First-principles data

Compound & Case & Theory & Remark & Result \\
\hline
Al2O3(1-102) (α phase, clean surface) & ordered monolayer of the phosphonic acid C6H7O3P (R-PO(OH)2 → RPO3H* + H*, R = phenyl, H* on a surface anion), 4.11 molecules per square nanometre, with 2 in the computational cell & optB88-vdW on rev-vdW-DF2 geometries & this kind of calculation missed its lab check; such changes were mostly too negative; protons moved, so the layer isn't quite the equation's product & ΔΦ (vacuum level shift, no band bending) -0.78 eV \\
amorphous ternary oxide containing indium and gallium in a mole ratio of 3 to 1 & O atom (bonded to 3 In; 3.36 Å from the defect) at an O vacancy with one H 2.3 Å away (charge -1; as H on metal; the missing O was bonded to 4 In; the metals nearest to the vacant site are Ga at 1.6 Å, In at 2.2 Å, In at 2.3 Å, In at 2.6 Å and In at 3.7 Å) & r2SCAN & not checked against measurements; a learned potential made the glass; it may ionize in a larger cell; metals trap two of the electrons, and in HSE06 such forms are almost never as stable as charge +1; without the cell's charged background, about 0.2 eV higher per unit of positive charge; with the core hole its sign may differ & initial-state ΔBE(O 1s) vs. the O mean in the defect-free film 0.04 eV; initial-state contribution to the O 1s binding energy shift, referenced to the same atom with no defect present 0.15 eV \\
the reaction CH3CH2OH* → CH3CHOH* + H* on Ru(0001) precovered with 1.9 chd per nm² & 1.59 nm² cell, chd: 1,3-cyclohexadiene & harmonic transition-state theory on optB88-vdW//rev-vdW-DF2 & the same calculation in rev-vdW-DF2 missed its lab check on clean surfaces' barriers; any barrier to entering the layer is left out & log10 γ (reaction probability per gas-phase collision with the surface, no blocking by the layer, 300 °C) -3.5 \\
amorphous ternary oxide containing gallium and zinc in a mole ratio of 1 to 2 & O atom (neighbours Ga at 1.87 Å (which has 3 O), Zn at 1.92 Å (4 O), Zn at 2.02 Å (4 O), Zn at 2.17 Å (5 O); 3.15 Å from the defect) at an O vacancy holding one H (charge 0; as H on metal; the missing O was bonded to 2 Ga and 1 Zn; nearest metals Ga at 1.7 Å, Ga at 2.0 Å, Zn at 2.1 Å, Zn at 2.5 Å and Zn at 3.4 Å) & HSE06 on r2SCAN geometries & a learned potential made the glass; this form is never the stable one in HSE06 & local s spin magnetization inside the PAW sphere 0.005 electrons; p-orbital spin population in the atom's PAW sphere 0.042 electrons \\